Simulation summary

the first intermediate along the pathway for aqueous Sn–O cleavage by H3PO4 in SnO2 modeled as the Sn(OH)3-OSn(OH)3 cluster (1 further explicit water, etchant at 1 mol/L, a path on which the metal first binds the new group; at this point: with the bond whole and a new group other than water on the metal) was studied in B3LYP-D4/C-PCM, where its r(Sn–O_leaving) equals 1.973 Å.

diffusion of the Al self-interstitial along the coincidence interface of RuAl(110) with N-terminated TiN(111) (coincidence-site match of 13:21 surface cells, θ = 11.3°, TiN strain 1.7%, -1.2%) was studied in PBEsol (remark: the same calculation in r2SCAN missed its lab check; an idealized interface; the defect's lowest form includes an antisite, and might come apart), where its segregation energy relative to the same defect in bulk RuAl (negative = favourable) equals -3.05 eV.

An O atom (neighbours Ga at 1.83 Å (which has 4 O), Ga at 1.88 Å (5 O), Ga at 1.91 Å (4 O); 3.2 Å from the defect) at an O vacancy (charge 0; the missing O was bonded to 2 Ga and 1 Zn; nearest metals Ga at 1.5 Å, Ga at 1.6 Å, Zn at 3.3 Å, Ga at 3.3 Å and Ga at 3.5 Å) in amorphous Ga-Zn-O with Ga:Zn = 2:1 (broadening of 1 eV, energy axis shifted so the ZnO peak matches experiment) was studied in r²SCAN with a full core hole (remark: not checked against measurements; a learned potential made the glass), where its oxygen K-edge photoabsorption cross section at peak 1 of 2 equals 1.00 Mb and its peak absorption cross section at the oxygen K edge (2nd peak out of 2) equals 1.06 Mb.

Within optB88-vdW//rev-vdW-DF2, MoO2I2 on CH3-precovered Mo(321) (7.2 CH3/nm²) (in-plane cell area 1.11 nm²) (remark: the same calculation in rev-vdW-DF2 missed its lab check on clean surfaces; the layer rearranges into a higher form than its reference, and a lower one may exist; the search may have missed a lower arrangement of the layer) is found to have an E_ads (negative if bound) of -3.81 eV.

Be on Al's site in α-Al2O3 [R-3c] (charge 0, spin 1/2, about C1 symmetry, nucleus: Al with 6 O at 1.86 to 2.00 Å, 2.0 Å from the atom with the most spin) was studied in PBEsol on HSE06 geometries (remark: the isotropic part lacks core polarization), where its ²⁷Al Fermi contact coupling A_iso equals -11.2 MHz and its axial part b of the aluminum-27 hyperfine interaction (A∥ = A_iso + 2b) equals 0.47 MHz.

The ligand transfer F* + SiBr4 → Br* + SiFBr3, which hands Br to a top Ga atom (originally bonded to 3 F and 2 O) on fluorinated beta-Ga2O3(010), 11.6 F/nm² (surface area of 1.37 nm² per cell) was studied in RPBE//r²SCAN+rVV10 (remark: r2SCAN+rVV10 missed its lab check on barriers; a more strongly bound state lies off this path; the saddle covers only part of the step; the surface is metastable, as it has a lower form), where its overall barrier including desorption (largest rise from any state to a later one) equals 1.32 eV.

Within r²SCAN+rVV10//rev-vdW-DF2, the reaction AlH(dmap)* → Al(dmap)* + H* on Al/Cu-terminated η2-CuAl(001) (axes b < c < a) (dmap: 1-dimethylamino-2-propoxide) (remark: this method puts whole depositions too far uphill) is found to have a ΔEr (each adsorbed species calculated separately) of 0.36 eV.

Within r²SCAN+rVV10, a zero-bias junction of FE Hf0.5Zr0.5O2(001) (Pca2_1) with Ti-terminated TiN(111) on both sides (8 cation planes thick, ordered alloy, rock-salt TiN strained to fit the film, abrupt single-domain model, polarization counted from cubic fluorite, with La in place of all the outermost cations and 1/2 O removed for each outermost cation at its top interface, polarized toward the top interface, planes counted from the interface that the polarization points away from) (remark: not checked against measurements) is found to have a DOS at the Fermi level in cation layer 7 of 0.032 per eV per cation and a DOS at the Fermi level in cation layer 8 of 0.23 per eV per cation.

Within optB88-vdW on rev-vdW-DF2 geometries, an ordered monolayer of the phosphonic acid C8H19O3P (R-PO(OH)2 → RPO3H* + ½ H2, R = octyl) on clean RuAl(110) (3.99 molecules/nm², 1 per cell) (remark: this kind of calculation missed its lab check; r2SCAN+rVV10's magnetism here may be an artefact; such changes were mostly too negative; noisy by about 0.05 eV) is found to have a coating-induced work function change of -1.02 eV.

the reaction N2H4* → 2 NH2* on Ru(10-15) precovered with 2.4 Me-amd per nm² (1.69 nm² cell, Me-amd: N,N'-dimethylacetamidinate) was studied in harmonic transition-state theory on r²SCAN+rVV10//rev-vdW-DF2 (remark: the same calculation in rev-vdW-DF2 missed its lab check on clean surfaces' barriers), where its base-10 logarithm of the forward reaction rate constant in s⁻¹ at 200 °C equals 9.3, its base-10 logarithm of the forward reaction rate constant in s⁻¹ at 300 °C equals 10.0, its base-10 logarithm of the forward reaction rate constant in s⁻¹ at 400 °C equals 10.5 and its log10 of the reverse reaction rate per site in s⁻¹ at unit coverages and 300 °C equals -11.3.

Within RPBE, an isolated Mo adatom at the B-type step (triangular microfacet) on Ag(111) (remark: the same calculation in r2SCAN+rVV10 missed its lab check on barriers; the adatom is metastable, as it's lower once it enters or rearranges the surface) is found to have a terrace migration energy for hopping, upper terrace of 0.017 eV, an energy barrier for hops parallel to the step, at its lower edge of 0.249 eV, an interlayer hopping barrier Ea, upper step edge → lower terrace of 0.378 eV, an Ehrlich–Schwöbel barrier via hopping (saddle-point energy at the step minus that on the terrace) of 0.344 eV, an activation energy for step descent via the exchange mechanism, starting at the upper edge of 0.068 eV and a ΔEES for the exchange mechanism, ETS(descent) − ETS(terrace) of 0.034 eV.

Within binary-encounter-Bethe (BEB) theory on Hartree-Fock orbitals with an ωB97M-V threshold, gaseous Ti(NMe2)3(O2CH) (name: tris(dimethylamido)(formato)titanium) (remark: not checked against measurements) is found to have a total electron-impact ionization cross section at 8 eV of 0.0392 Å², a total electron-impact ionization cross section at 10 eV of 0.562 Å², a total electron-impact ionization cross section at 12 eV of 1.44 Å², a total electron-impact ionization cross section at 15 eV of 3.61 Å², a total electron-impact ionization cross section at 20 eV of 9.55 Å² and a total electron-impact ionization cross section at 30 eV of 19.3 Å².